Simulation summary

Zr₄PdAg (space group No. 65) was studied in SevenNet-l3i5 (machine-learned potential), where its bulk modulus equals 101 GPa. Within PET-OMAD-S (machine-learned potential), Sc₂AsSe (space group No. 123) is found to have a bulk modulus of 92 GPa. ZrMoNiSi₃ (space group No. 38) was studied in MACE-MPA-0 (machine-learned potential), where its bulk modulus equals 148 GPa. ordered Ba₀.₅Ca₀.₅LiP (space group No. 164) was studied in PET-OMAD-S (machine-learned potential), where its bulk modulus equals 46 GPa. Within PET-OMAD-S (machine-learned potential), B2 ZrRu is found to have a bulk modulus of 184 GPa. Ni₂PdO₄ (space group No. 65) was studied in SevenNet-0 (machine-learned potential) (remark: not the ground state), where its bulk modulus equals 152 GPa. ordered Zr₀.₅Ti₀.₅MoN₂ (space group No. 47) was studied in PBEsol, where its bulk modulus equals 317 GPa. antiperovskite rubidium auride oxide (space group No. 221) was studied in PBEsol, where its bulk modulus equals 18 GPa. Within PBEsol, MgPt₂In (space group No. 139) is found to have a bulk modulus of 158 GPa. ordered K₀.₅Na₀.₅MgBi (space group No. 99) was studied in PET-OMat-S (machine-learned potential), where its bulk modulus equals 19 GPa. Within PET-OMat-S+D3(BJ) (machine-learned potential), BeHg₃S₄ (space group No. 121) is found to have a bulk modulus of 66 GPa. Within r2SCAN, VW (space group No. 67) is found to have a bulk modulus of 253 GPa. Within PET-OMat-S (machine-learned potential), La₂CuGaAl₆ (space group No. 99) is found to have a bulk modulus of 75 GPa. Cu₄SnPbTe₆ (space group No. 8) was studied in PBEsol, where its bulk modulus equals 52 GPa. Within PET-OMAD-S (machine-learned potential), ZrSiC₂ (space group No. 8) is found to have a bulk modulus of 165 GPa. ScPd₅Si (space group No. 123) was studied in PET-MAD-S 1.6 (machine-learned potential), where its bulk modulus equals 136 GPa.